crystal & symmetry & case & functional & result \\
\hline
Nb$_2$Ag$_2$Hg$_7$Pb$_5$S$_4$ & P$\bar{3}$m1, trigonal & - & r2SCAN & density 10.25 g/cm³; energy above competing phases 33 meV/atom; cohesive energy 2.77 eV/atom; states at Fermi level 0.37 per eV per atom \\
Cr(HF$_2$)$_3$ & R$\bar{3}$, rhombohedral & - & r2SCAN+U+rVV10 & shear modulus 8 GPa; Young's modulus 20 GPa \\
K2PbSi3O9 & P63/m & - & r2SCAN & density 3.98 g/cm³; energy above competing phases 16 meV/atom; cohesive energy 5.39 eV/atom \\
Ir$_8$O & P$\bar{3}$m1, trigonal & - & r2SCAN & density 19.57 g/cm³; energy above competing phases 373 meV/atom; cohesive energy 6.43 eV/atom; states at Fermi level 0.96 per eV per atom \\
KLa2Te3 & P-3m1 & (10-11) surface & r2SCAN+rVV10 & work function 2.82 eV \\
Li2La8Si6O24(O2) & P-6 & - & HSE06 & computed band gap 5.02 eV \\
HfSn$_3$O$_8$ & Cmmm, orthorhombic & - & r2SCAN & shear modulus 100 GPa; Young's modulus 259 GPa \\
CuMg2InW4O16 & P2/c & - & HSE06 & computed band gap with spin-orbit coupling 2.19 eV; density 7.43 g/cm³; energy above competing phases 22 meV/atom \\